Computed values

Task: estimate the r2SCAN result for the P–vacancy complex in Rh [No. 225] (nearest neighbors of P: 12 Rh) (remark: not checked against measurements; it has a very soft mode at the vacancy, so its vibrations are rough).
Answer: ZPE-corrected binding energy of interstitial phosphorus to the vacancy (positive for attraction) 2.94 eV

Q: What does RPBE on rescaled r2SCAN geometries give for P at a vacancy trap on the Al sublattice of AlIr [No. 221] (P adjacent to 8 Ir and 6 Al) (remark: not checked against measurements; the real crystal is probably full of vacancies, unlike this ideal one; the small cell strains the interstitial, raising its energy)?
A: The interstitial P–vacancy binding energy without zero-point correction (positive = attractive) is 4.00 eV and the vacancy trap binding energy for the phosphorus interstitial (attraction positive, r2SCAN ZPVE included) is 4.06 eV.